Simulation summary

At the r²SCAN level, the palladium aluminum silicide PdAl6Si2 (P-62m) shows a bare conduction-electron plasma energy E_p of 5.78 eV, a lowest of the three principal unscreened plasma energies of 4.78 eV, a lowest plasmon frequency of 17.30 eV, a plasmonic quality factor −ε_1/ε_2 at 633 nm of 0.11, a total solar absorptance of an opaque surface of 30 % and a visible light transmission (VLT) through a 10 nm film of 7 %.